DFT results

formula & symmetry & system & method & result & observed \\
\hline
BeCO$_3$ & P$\bar{6}$, hexagonal & - & HSE06 & magnetization M 0.0 μ_B/atom & - \\
LiEu2GaSn2 & P3m1 & - & r2SCAN+rVV10 & rigidity modulus 30 GPa; Young's modulus (Y) 73 GPa & - \\
VO2 & R-3 & - & r²SCAN & magnetization M 0.0 μ_B/atom & - \\
K4TiSe4 & P-421c & - & PBE & volume per atom 35 A^3/atom & - \\
CuLuRaSe$_3$ & Cmcm, orthorhombic & - & r²SCAN & magnetization M 0.0 μ_B/atom & - \\
Zr$_2$CuLiS$_4$ & C2/m, monoclinic & - & r²SCAN & ρ 4.61 g/cc; decomposition energy ΔE$_d$ (compound minus competing phases) 107 meV/atom; crystal binding energy relative to isolated atoms 5.05 eV/atom; electronic density of states at the Fermi level N(E$_F$) 0.34 per eV per atom & - \\
beta-Ca$_3$N$_2$ & - & - & GW (G0W0@r2SCAN) & calculated band gap 1.9 eV & Ca3N2 (α, anti-bixbyite, Ia-3): band gap 1.55 eV \\
Mn$_4$RbAs$_3$ & P4/mmm, tetragonal & - & HSE06 & calculated band gap 1.2 eV & - \\
Co$_2$Cs$_3$O$_5$ & P1, triclinic & - & r2SCAN+U & largest local moment 2.89 μ_B; magnetisation μ$_{0M}$ 0.06 T; energy of the lowest non-ferromagnetic order relative to the ferromagnetic state -248.4 meV per magnetic atom & - \\
Mo$_2$Na$_3$Br$_9$ & Cm, monoclinic & - & r2SCAN+rVV10 & volume per atom 29 A^3/atom & - \\
TiRe2Os & F-43m & no spin & r²SCAN & calculated band gap 0.0 eV & - \\
Sn$_2$TcZr$_6$ & P$\bar{6}$2m, hexagonal & - & r²SCAN & magnetization M 0.0 μ_B/atom & - \\